compound, system, functional, remark, result
reaction Ti(N(CH3)2)2(NH2)Cl2* → Ti(N(CH3)2)2(NH)Cl2* + H* on N/Ti-terminated TiN(100), -, rev-vdW-DF2, -, N-H distance in the transition state (breaking bond) 1.41 Å; magnitude of the transition state's imaginary frequency (rigid slab) 1386 cm-1; net Bader charge on the adsorbate in the transition state -1.00 e; zero-point correction to the forward barrier -0.16 eV
the reaction Hf(NH)I* → Hf(HI)N* on Hf/N-terminated HfN(100), -, rev-vdW-DF2, the program warned about an electronic state, N-H distance in the transition state (breaking bond) 3.03 Å; I-H distance in the transition state (forming bond) 1.65 Å; magnitude of the transition state's imaginary frequency (rigid slab) 239 cm-1; net Bader charge on the adsorbate in the transition state -0.40 e; zero-point correction to the forward barrier -0.14 eV
Ta(NH)Br3* → TaNBr3* + H* on the N-terminated ε-TaN(10-11) surface, -, rev-vdW-DF2, -, N-H distance in the transition state (breaking bond) 1.36 Å; magnitude of the transition state's imaginary frequency (rigid slab) 1329 cm-1; net Bader charge on the adsorbate in the transition state -1.00 e; zero-point correction to the forward barrier -0.17 eV
dissociation of adsorbed NH2NH into adsorbed NHNH and H on Mo(321), -, rev-vdW-DF2, -, N-H distance in the transition state (breaking bond) 1.35 Å; magnitude of the transition state's imaginary frequency (rigid slab) 1272 cm-1; net Bader charge on the adsorbate in the transition state -0.80 e; zero-point correction to the forward barrier -0.23 eV
the reaction NH* → H* + N* on Ru(0001), -, rev-vdW-DF2, -, N-H distance in the transition state (breaking bond) 1.44 Å; magnitude of the transition state's imaginary frequency (rigid slab) 1217 cm-1; net Bader charge on the adsorbate in the transition state -0.75 e; zero-point correction to the forward barrier -0.16 eV
scission of chemisorbed NH3 into adsorbed NH2 and adsorbed H on CsCl-type RuSi(110) with Ru/Si termination, -, rev-vdW-DF2, -, N-H distance in the transition state (breaking bond) 1.50 Å; magnitude of the transition state's imaginary frequency (rigid slab) 1157 cm-1; net Bader charge on the adsorbate in the transition state -0.45 e; zero-point correction to the forward barrier -0.23 eV
the reaction NH3* + F* → NH2* + HF* on Ir(211), -, rev-vdW-DF2, -, N-H distance in the transition state (breaking bond) 1.84 Å; H-F distance in the transition state (forming bond) 0.98 Å; magnitude of the transition state's imaginary frequency (rigid slab) 224 cm-1; net Bader charge on the adsorbate in the transition state -0.32 e; zero-point correction to the forward barrier -0.10 eV
"breakup of surface-bound CHNH into an adsorbed HCN fragment and one hydrogen adatom on the scandium/silicon-terminated (010) face of ScSi (c the shortest axis, b the longest)", -, rev-vdW-DF2, -, N-H distance in the transition state (breaking bond) 1.40 Å; magnitude of the transition state's imaginary frequency (rigid slab) 1179 cm-1; net Bader charge on the adsorbate in the transition state -1.19 e; zero-point correction to the forward barrier -0.17 eV
"surface reaction CH2NH2_ads → CH2NH_ads + H_ads on CoAl(110), Al/Co termination", -, rev-vdW-DF2, -, N-H distance in the transition state (breaking bond) 1.39 Å; magnitude of the transition state's imaginary frequency (rigid slab) 1067 cm-1; net Bader charge on the adsorbate in the transition state -0.70 e; zero-point correction to the forward barrier -0.13 eV
process MoO2(NH2)Cl2(a) → MoO2(HCl)(NH)Cl(a) on a β-Mo2N(001) slab terminated by Mo/N, -, rev-vdW-DF2, -, N-H distance in the transition state (breaking bond) 1.84 Å; Cl-H distance in the transition state (forming bond) 1.35 Å; magnitude of the transition state's imaginary frequency (rigid slab) 44 cm-1; net Bader charge on the adsorbate in the transition state -1.73 e; zero-point correction to the forward barrier -0.16 eV
NH* → H* + N* on the Si-terminated IrSi(011) surface (b < a < c setting), -, rev-vdW-DF2, -, N-H distance in the transition state (breaking bond) 1.63 Å; magnitude of the transition state's imaginary frequency (rigid slab) 1022 cm-1; net Bader charge on the adsorbate in the transition state -1.17 e; zero-point correction to the forward barrier -0.16 eV
"surface reaction CH3NH_ads → CH3N_ads + H_ads on CoSi(100), Co/Si termination", -, rev-vdW-DF2, -, N-H distance in the transition state (breaking bond) 1.53 Å; magnitude of the transition state's imaginary frequency (rigid slab) 1040 cm-1; net Bader charge on the adsorbate in the transition state -0.94 e; zero-point correction to the forward barrier -0.20 eV
conversion of adsorbed NH3 and adsorbed oxygen into adsorbed NH2 and adsorbed OH on Co(0001), -, rev-vdW-DF2, -, N-H distance in the transition state (breaking bond) 2.04 Å; H-O distance in the transition state (forming bond) 1.00 Å; magnitude of the transition state's imaginary frequency (rigid slab) 133 cm-1; net Bader charge on the adsorbate in the transition state -0.94 e; zero-point correction to the forward barrier -0.11 eV
CH3CH(CH3)NH2(a) → CH3CH(CH3)NH(a) + H(a) on the Si-terminated (111) face of CoSi2, -, rev-vdW-DF2, -, N-H distance in the transition state (breaking bond) 1.52 Å; magnitude of the transition state's imaginary frequency (rigid slab) 1099 cm-1; net Bader charge on the adsorbate in the transition state -0.45 e; zero-point correction to the forward barrier -0.24 eV
the reaction NH3* + I* → NH2* + HI* on Si-terminated TiSi(210) (axes b < c < a), -, rev-vdW-DF2, -, N-H distance in the transition state (breaking bond) 2.99 Å; H-I distance in the transition state (forming bond) 1.65 Å; magnitude of the transition state's imaginary frequency (rigid slab) 120 cm-1; net Bader charge on the adsorbate in the transition state -0.49 e; zero-point correction to the forward barrier -0.21 eV
conversion of adsorbed NH3 and adsorbed oxygen into adsorbed NH2 and adsorbed OH on W(110), -, rev-vdW-DF2, -, N-H distance in the transition state (breaking bond) 1.93 Å; H-O distance in the transition state (forming bond) 1.01 Å; magnitude of the transition state's imaginary frequency (rigid slab) 221 cm-1; net Bader charge on the adsorbate in the transition state -1.11 e; zero-point correction to the forward barrier -0.10 eV
the reaction NH3* → NH2* + H* on Rh(111) precovered with 1.3 (Cp) per nm², 1.57 nm² cell, rev-vdW-DF2, -, N-H distance in the transition state (breaking bond) 1.66 Å; magnitude of the transition state's imaginary frequency (rigid slab) 902 cm-1; net Bader charge on the adsorbate in the transition state -0.20 e; zero-point correction to the forward barrier -0.27 eV